DFT results

Formula  Case  Functional  E_strain [meV per atom]  Uniaxial stress (tension positive) [N/m]
Cr3Se4  2D sheet, -1% uniaxial strain along a shortest lattice vector  SevenNet-0 (machine-learned potential)  0.406  -0.771